DFT results

Crystal  Space group  Case  Theory  Remark  Result
Sc8TlSe3S9  P-3m1, trigonal  temperature: 300  DFT (r2SCAN)  without scattering by electrons; metallic, and in good metals electrons carry most of the heat; the lattice part leaves out scattering by electrons, so may be too high  lattice thermal conductivity in its best direction at 300 K by the Boltzmann equation in r2SCAN 2.44 W/(m K); mean lattice thermal conductivity with one isotope of each element at 300 K by the Boltzmann equation in r2SCAN 1.75 W/(m K); lattice thermal conductivity along a at 300 K by the Boltzmann equation in r2SCAN 2.44 W/(m K); lattice thermal conductivity along b at 300 K by the Boltzmann equation in r2SCAN 2.44 W/(m K); lattice thermal conductivity along c at 300 K by the Boltzmann equation in r2SCAN 0.32 W/(m K)
ZnTa2O6  R3  temperature: 300  DFT (r2SCAN)  -  lattice thermal conductivity in its best direction at 300 K by the Boltzmann equation in r2SCAN 3.37 W/(m K); mean lattice thermal conductivity with one isotope of each element at 300 K by the Boltzmann equation in r2SCAN 2.90 W/(m K); share of the heat-carrying phonons' scattering that is by four-phonon collisions at 300 K by the Boltzmann equation in r2SCAN 24.3 %; free path beyond which half of the heat is carried at 300 K by the Boltzmann equation in r2SCAN 9.5 nm; lattice thermal conductivity along a at 300 K by the Boltzmann equation in r2SCAN 2.65 W/(m K); lattice thermal conductivity along b at 300 K by the Boltzmann equation in r2SCAN 2.65 W/(m K)
Pt5Si4  P21/m, monoclinic  temperature: 300  DFT (r2SCAN)  without scattering by electrons; metallic, and in good metals electrons carry most of the heat; the lattice part leaves out scattering by electrons, so may be too high  lattice thermal conductivity in its best direction at 300 K by the Boltzmann equation in r2SCAN 3.22 W/(m K); mean lattice thermal conductivity with one isotope of each element at 300 K by the Boltzmann equation in r2SCAN 2.73 W/(m K); lattice thermal conductivity along a at 300 K by the Boltzmann equation in r2SCAN 2.14 W/(m K); lattice thermal conductivity along b at 300 K by the Boltzmann equation in r2SCAN 2.88 W/(m K); lattice thermal conductivity along c at 300 K by the Boltzmann equation in r2SCAN 3.21 W/(m K)
Hg2Cd2TeSe3  C2  temperature: 300  r²SCAN+rVV10  -  lattice thermal conductivity in its best direction at 300 K by the Boltzmann equation in r2SCAN 0.47 W/(m K); mean lattice thermal conductivity with one isotope of each element at 300 K by the Boltzmann equation in r2SCAN 0.46 W/(m K); share of the heat-carrying phonons' scattering that is by four-phonon collisions at 300 K by the Boltzmann equation in r2SCAN 38.3 %; free path beyond which half of the heat is carried at 300 K by the Boltzmann equation in r2SCAN 4.7 nm; lattice thermal conductivity along a at 300 K by the Boltzmann equation in r2SCAN 0.45 W/(m K); lattice thermal conductivity along b at 300 K by the Boltzmann equation in r2SCAN 0.47 W/(m K)